Computed values

According to r2SCAN+rVV10 on rescaled r2SCAN geometries, B at a vacancy trap on the Nb sublattice of columbium carbide [Fm$\bar{3}$m] (B adjacent to 3 C) (remark: not checked against measurements) has a vacancy trapping energy of interstitial boron neglecting zero-point energy (positive when trapping is favorable) of 3.33 eV and a B–vacancy binding energy (relative to interstitial B, positive for attraction, with r2SCAN ZPE correction) of 3.35 eV.